Task: estimate the transition-state theory on r2SCAN+rVV10 result for MoCl5 adsorbed on a full inhibitor layer of butylphosphonic acid (bound by BuPO3H2 → PC4H10O3* + H*; 2.8 per nm²) on wurtzite CoO(0001) with 5.7 bridging OH per nm² (a model of cobalt's native oxide) (1.40 nm² cell) (remark: not checked against measurements; with estimated vibrations).
Answer: Arrhenius desorption activation energy of the intact molecule at 400 °C 1.91 eV, log10(ν$_{des}$ / s⁻¹) for desorption of the intact molecule at 400 °C 17.5, 250 °C rate constant for desorption as the intact molecule, as log10(k/s⁻¹) -1.0, 400 °C rate constant for desorption as the intact molecule, as log10(k/s⁻¹) 3.2 and 550 °C rate constant for desorption as the intact molecule, as log10(k/s⁻¹) 5.8

Q: What does transition-state theory on optB88-vdW//r2SCAN+rVV10 give for tetrakis(dimethylamido)hafnium adsorbed on a full inhibitor layer of p-toluidine (bound by toluidine → C7H8N* + ½ H2; 1.9 per nm²) on bare Ru(0001) (1.57 nm² cell) (remark: not checked against measurements; with estimated vibrations)?
A: The Arrhenius desorption activation energy of the intact molecule at 250 °C is 0.90 eV, the 150 °C rate constant for desorption as the intact molecule, as log10(k/s⁻¹) is 8.3, the 250 °C rate constant for desorption as the intact molecule, as log10(k/s⁻¹) is 10.4 and the 350 °C rate constant for desorption as the intact molecule, as log10(k/s⁻¹) is 11.8.

Task: estimate the transition-state theory on optB88-vdW//r2SCAN+rVV10 result for MoO2Cl2 adsorbed on a full inhibitor layer of iodoethane (bound by EtI → C2H5* + I*; 1.7 per nm²), less one molecule per cell, on clean TiN(100) surface (1.78 nm² cell) (remark: not checked against measurements; its electronic state is in doubt; the inhibitors move aside, over an unknown barrier; with estimated vibrations).
Answer: Arrhenius desorption activation energy of the intact molecule at 400 °C 4.03 eV, 250 °C rate constant for desorption as the intact molecule, as log10(k/s⁻¹) -19.8, 400 °C rate constant for desorption as the intact molecule, as log10(k/s⁻¹) -11.1 and 550 °C rate constant for desorption as the intact molecule, as log10(k/s⁻¹) -5.6

Q: What does transition-state theory on HSE06-D3(BJ)//r2SCAN+rVV10 give for HfCl4 adsorbed on a full inhibitor layer of CF3C2H4SH (bound by CF3C2H4SH + OH* → C3H4SF3* + H2O; 3.3 per nm²), less one molecule per cell, on amorphous HfO$_{2}$ surface with an OH density of 6.7 nm⁻² (1.19 nm² cell) (remark: not checked against measurements; one patch of a glass that a learned potential made; with estimated vibrations)?
A: The Arrhenius desorption activation energy of the intact molecule at 250 °C is 1.65 eV, the 150 °C rate constant for desorption as the intact molecule, as log10(k/s⁻¹) is -2.5, the 250 °C rate constant for desorption as the intact molecule, as log10(k/s⁻¹) is 1.3 and the 350 °C rate constant for desorption as the intact molecule, as log10(k/s⁻¹) is 3.8.